Simulation summary

At the r2SCAN meta-GGA level, PtIrCoTa in Pmmm, no. 47 shows a net magnetic moment μ of 0.0 μ_B/atom.

At the r2SCAN meta-GGA level, the 119Sn Mössbauer spectrum of SnInPt2Sr in P4/nmm, no. 129 shows an isomer shift at Sn nuclei (CaSnO3 or SnO2 standard) of 1.65 mm/s, a Sn Mössbauer ΔEQ of 0.24 mm/s, a principal EFG component Vzz at the Sn site of -2.88 ×10²¹ V/m² and an EFG asymmetry (Sn) of 0.00.

According to r²SCAN+rVV10, C28H24O4S4 in P-1 has an electron effective mass for density of states calculations of 6.7 m₀, an effective density of states in the conduction band at 300 K of 4.4e+20 cm⁻³, a ΔE to next CB of 0.04 eV, an effective mass of holes of 4.8 m₀, a hole DOS mass mdh of 6.2 m₀ and an effective density of states for holes at T = 300 K of 3.9e+20 cm⁻³.

At the r2SCAN meta-GGA level, Sn2FeNb6 in P-62m, no. 189 shows a n(Nb 4d) per atom summed over filled states of 4.3, a niobium 4d band centre (filled states only, Fermi level at zero) of -2.02 eV, a n(Fe 3d) per atom summed over filled states of 6.8, an iron 3d band centre (filled states only, Fermi level at zero) of -2.24 eV, a n(Sn 5s) per atom summed over filled states of 1.2 and a tin 5s band centre (filled states only, Fermi level at zero) of -8.37 eV.

According to r2SCAN meta-GGA, PdRh6Ni2 in C2/m, no. 12 has an enthalpy of formation of 0.1 eV per atom.

According to r²SCAN+rVV10, MgCrO4·5H2O in P-1, no. 2 has a B/G ratio of 2.11, a vl of 5.36 km/s, a transverse acoustic velocity of 2.89 km/s, an average acoustic velocity of 3.23 km/s, a Debye temperature (ΘD) of 466 K and a theoretical minimum κL of 1.5 W/mK.

At the r2SCAN meta-GGA level, Sc3MgC in Pm-3m shows a principal EFG component Vzz at the Sc site of -9.58 ×10²¹ V/m², an EFG asymmetry (Sc) of 0.00, a magnitude of e²qQ/h at the Sc site of 50.9 MHz, a frequency of the uppermost Sc NQR line of 10.9 MHz, a principal EFG component Vzz at the Mg site of 0.00 ×10²¹ V/m² and a principal EFG component Vzz at the C site of 0.00 ×10²¹ V/m².

According to r²SCAN+rVV10, TcNaRbCl6 in P-31c, no. 163 has a hole effective mass mh* in the (001) plane of 5.7 m₀ and a c-axis hole effective mass of 7.8 m₀.

At the r2SCAN meta-GGA level, Ba3Ge6O12N2 in P-3, no. 147 shows a ΔE(VB1–VB2) of 0.01 eV.

According to r2SCAN meta-GGA, AuCaSi in C2/m, no. 12 has a plasma energy ħω_p of 4.28 eV, a Fermi velocity vF (rms) of 6.48 ×10⁵ m/s, a product of resistivity and mean free path of 18.9 ×10⁻¹⁶ Ω m², a lowest plasma frequency ωp of 3.12 eV, a largest intraband plasma frequency of 4.76 eV and a resistivity–mean free path product along the best axis of 15.8 ×10⁻¹⁶ Ω m².

At the r2SCAN meta-GGA level, AuMg3Ca in P2_1/m, no. 11 shows a mean Ca Bader volume of 15.5 Å3, a mean Mg Bader volume of 18.6 Å3 and a mean Au Bader volume of 48.2 Å3.

At the r2SCAN meta-GGA level, AgScY2O in P4/mmm, no. 123 shows a mean Y Bader volume of 17.3 Å3, a mean Sc Bader volume of 14.2 Å3, a mean Ag Bader volume of 38.1 Å3 and a mean O Bader volume of 12.6 Å3.